First-principles data

AgRhW2 (space group #25), fixed W2IrRh cell | r²SCAN | resistivity at 300 K: 22.5 μΩ cm
La2ScZrP4 (space group P2/m), on the lattice of Y2ScZrP4 | PBEsol | resistivity at 300 K: 16.1 μΩ cm
AuBaGe (space group #194) | PBEsol | resistivity at 300 K: 60.0 μΩ cm
ZrSi2 (space group Cmcm) | PBEsol | resistivity at 300 K: 15.7 μΩ cm [experimental value: resistivity = 35 μΩ cm]
Sc4NiCu3 (space group P4/mmm) | PBEsol | resistivity at 300 K: 20.9 μΩ cm
Al2AuPt2Ru (space group #115) | PBEsol | resistivity at 300 K: 31.2 μΩ cm
AlAuLaZn2 (space group #44) | PBEsol | resistivity at 300 K: 33.1 μΩ cm
WAg2Cu (space group P4/mmm) | PBEsol (remark: doubtful) | resistivity at 300 K: 16.1 μΩ cm
GeTiZr (space group #46), fixed TiNbGe cell | PBEsol | resistivity at 300 K: 23.0 μΩ cm
Al5CoTi (space group #123) | r²SCAN | resistivity at 300 K: 11.1 μΩ cm
CNNbTa (space group #31) | PBEsol | resistivity at 300 K: 21.3 μΩ cm
WTiSiGe3 (space group Amm2) | r²SCAN | resistivity at 300 K: 15.0 μΩ cm
GeInMg2Sr (space group #107) | r²SCAN | resistivity at 300 K: 16.5 μΩ cm
Hf2MoPt (space group #123) | PBEsol | resistivity at 300 K: 16.5 μΩ cm
Al3LaZn (space group #119) | r²SCAN | resistivity at 300 K: 27.7 μΩ cm
Rh2LiSi2 (space group P4/mbm), on the lattice of Rh2PdSi2 | PBEsol (remark: doubtful) | resistivity at 300 K: 26.3 μΩ cm
Y3Au2Ag (space group P4/mmm) | r²SCAN | resistivity at 300 K: 25.6 μΩ cm
LaCu2Ag3 (space group P6/mmm) | PBEsol | resistivity at 300 K: 26.4 μΩ cm
Nb2Mo2CN3 (space group P3m1) | r²SCAN | resistivity at 300 K: 21.4 μΩ cm
CN2Ta3 (space group #38) | PBEsol | resistivity at 300 K: 23.0 μΩ cm
B4HfTa (space group #191), fixed HfZrB4 cell | r²SCAN | resistivity at 300 K: 9.8 μΩ cm
IrPtScZn (space group #216) | PBEsol | resistivity at 300 K: 11.7 μΩ cm
Pd3Zr (space group #221), fixed TiPd3 cell | PBEsol | resistivity at 300 K: 9.0 μΩ cm
ordered Hf0.5Zr0.5Cu (space group #99), fixed HfZrAg2 cell | PBEsol | resistivity at 300 K: 27.9 μΩ cm
BGe2LaRu2 (space group #123) | PBEsol | resistivity at 300 K: 35.7 μΩ cm
TaMo2W3 (space group P4/mmm) | PBEsol | resistivity at 300 K: 5.1 μΩ cm
AgCu2Ir (space group #10) | PBEsol | resistivity at 300 K: 13.8 μΩ cm
CaSbSc (space group #129) | PBEsol (remark: doubtful) | resistivity at 300 K: 82.7 μΩ cm
CHf2Sb (space group #166), fixed Ti2CSb cell | r²SCAN | resistivity at 300 K: 23.6 μΩ cm
CaGe2Ru2 (space group #139) | PBEsol | resistivity at 300 K: 29.3 μΩ cm
Al3CoRh2 (space group #164) | PBEsol | resistivity at 300 K: 4.5 μΩ cm
L12 Pt3In (space group Pm-3m) | PBEsol | resistivity at 300 K: 20.0 μΩ cm